Calculated properties

Crystal; Symmetry; System; Functional; Remark; Result; measured
Ca₂CuBi; #71; -; r2SCAN meta-GGA; -; maximum phonon frequency at Γ (simulation cell) 189.2 cm⁻¹; -
ZnAl₂SnN₄; #82; at the lattice parameters of ZnGa₂SnN₄; PBEsol+U; -; calculated electronic band gap 1.60 eV; -
MgZnO₂; #59; -; r2SCAN meta-GGA; -; calculated electronic band gap 3.09 eV; Mg0.5Zn0.5O (alloy): band gap 4.5 eV (film)
BaCaN₁₂; #6; -; DFT (PBEsol); -; "Hill-averaged shear modulus GH 10.99 GPa; aggregate Young's modulus Y (VRH) 30.10 GPa; maximum phonon frequency at Γ (simulation cell) 2211 cm⁻¹; isotropic Poisson ratio (VRH) 0.369; polycrystalline longitudinal elastic wave velocity vl 4.304 km s⁻¹; vt (polycrystal) 1.959 km s⁻¹"; -
MgCdHgTe₃; #44; -; PET-MAD-S 1.6 (machine-learned potential); -; "lowest zone-center optical phonon frequency (negative if imaginary) 17.09 cm⁻¹; isotropic average of the lattice thermal conductivity tensor at 300 K 1.769 W/(m K); isotopically pure lattice thermal conductivity κ_pure at 300 K, averaged over x, y and z 1.789 W/(m K)"; -
Sn₅GeSi₃C; #8; -; DFT (PBEsol); without LO-TO splitting; highest optical phonon frequency at Γ 542 cm⁻¹; -
Fe5Ni; P4/mmm; -; SCAN+rVV10; "not the ground state; doubtful: it includes the strain energy of another functional's geometry"; E_f 0.00 eV/atom; -
TiIrAgCu; #216; -; vdW-DF2; -; "near-Fermi-level density of states (DOS, window half-width ≈ 0.2 eV) 0.773 states/eV per atom; mean Fermi velocity ⟨vF⟩ 3.468 10⁵ m/s"; -
Cs₂AgF₃; #71; -; DFT (PBEsol); -; volume 21.7 Å³ per atom; -
Sc4GaN5; Immm; -; DFT (PBEsol); doubtful; static relative permittivity 69.1; -
Ru₃ZnGa₂; #123; -; r2SCAN meta-GGA; -; lowest zone-center optical phonon frequency (negative if imaginary) 112.7 cm⁻¹; -
GaAl6Sb7; R3m; -; DFT (PBEsol); -; "single-crystal elastic constant C13 28.56 GPa; single-crystal elastic constant C33 103.3 GPa; single-crystal elastic constant C44 26.00 GPa; isotropic Poisson ratio (VRH) 0.268; Vickers hardness (empirical model) 4.434 GPa; polycrystalline longitudinal elastic wave velocity vl 4.580 km s⁻¹"; -
Mo₂TeSe₃; #12; -; r2SCAN+rVV10; doubtful; average electron effective mass 0.65 m0; -
In₃GaAs₃Sb; #6; under uniaxial strain of +0.75% in the [001] direction; r2SCAN meta-GGA; -; "energy difference ΔE with respect to the unstrained lattice 0.399 meV per atom; uniaxial tensile stress (negative in compression) 0.597 GPa"; -
In3GaN2As2; Cm; +1% biaxial strain in the (010) plane; DFT (PBEsol); -; "energy difference ΔE with respect to the unstrained lattice 2.116 meV per atom; mean in-plane stress (negative in compression) 1.710 GPa"; -
AgCuZnAl; #216; -; HSE06 hybrid DFT; -; E_f -0.08 eV/atom; -
CaHOAt; #12; -; r2SCAN meta-GGA; -; hole eff. mass (directional harmonic avg.) 0.727 m0; -
Mo6B3C; Amm2; -1.5% biaxial strain in the (001) plane; HSE06 hybrid DFT; without LO-TO splitting; highest optical phonon frequency at Γ 601 cm⁻¹; -
ReVS₃Se; #156; -; HSE06+D3(BJ); -; volume 15.9 Å³ per atom; -
Sr₂CdSb₂; #36; +1% uniaxial deformation along [001], cell otherwise fixed; r2SCAN meta-GGA; -; calculated Eg^dir 1.051 eV; -
Sr₂PtAu; #123; -; HISS; -; calculated electronic band gap 0.00 eV; -
ZnAlPO; Pca21; -; r2SCAN meta-GGA; -; "hole eff. mass (directional harmonic avg.) 0.798 m0; maximum phonon frequency at Γ (simulation cell) 641.8 cm⁻¹"; -
RbMgSbCl6; P312; -; MS-B86bl; -; average electron effective mass 1.78 m0; -
Li₃TaS₃Te; #160; -; DFT (PBEsol); -; Debye characteristic temperature from elastic data 150.9 K; -
YZrZn₂; #123; -; HSE06 hybrid DFT; -; "near-Fermi-level density of states (DOS, window half-width ≈ 0.2 eV) 0.576 states/eV per atom; mean Fermi velocity ⟨vF⟩ 3.335 10⁵ m/s; Hill-averaged shear modulus GH 45.57 GPa; aggregate Young's modulus Y (VRH) 115.5 GPa; single-crystal elastic constant C11 115.7 GPa; single-crystal elastic constant C12 67.29 GPa"; -
Rb2HgSe2; I4/mmm; on the lattice of K2HgSe2; DFT (PBEsol); -; static relative permittivity 5.9; -
Rh₂ZnSi₂; #127; -; DFT (PBEsol); -; near-Fermi-level density of states (DOS, window half-width ≈ 0.2 eV) 0.406 states/eV per atom; -
stannite Cu₂CdSnS₄; #121; external pressure of 3 GPa; HSE06 hybrid DFT; -; lowest zone-center optical phonon frequency (negative if imaginary) 58.17 cm⁻¹; -
TiZnGe; #187; -; DFT (PBEsol); -; bulk modulus B 124 GPa; -
LiBa₄AgC₂O₁₀; #121; -; MACE-MPA-0 (machine-learned potential); -; lowest zone-center optical phonon frequency (negative if imaginary) 29.54 cm⁻¹; -
Lu₂PdAg; #123; at the lattice parameters of Sc₂PdAg; HSE06 hybrid DFT; -; lowest zone-center optical phonon frequency (negative if imaginary) 82.83 cm⁻¹; -
MgCd₂Te₃; #9; -; r2SCAN meta-GGA; -; volume 34.7 Å³ per atom; -